DFT results

* KBaPO$_{4}$ (Pnma): HSE06 calculated E$_{g}$ 6.91 eV
* SrYSi$_{4}$N$_{7}$ (P6$_{3}$mc): HSE06 calculated E$_{g}$ 4.17 eV
* Gd2Ge2O7 (P1): HSE06 calculated E$_{g}$ 5.21 eV
* Zr$_{2}$Ti$_{3}$Si$_{4}$ (P2$_{1}$/c): r2SCAN calculated E$_{g}$ 0.00 eV
* GaVSe$_{2}$O$_{8}$ (P2$_{1}$/c): r²SCAN+U+rVV10 calculated E$_{g}$ 3.54 eV
* ScGaS3 (Cmc21): HSE06+D3 calculated E$_{g}$ 2.56 eV
* YInS$_{3}$ (Pnma): HSE06 calculated E$_{g}$ 2.65 eV
* Na$_{5}$TaO$_{5}$ (C2/c): HSE06 calculated E$_{g}$ 4.12 eV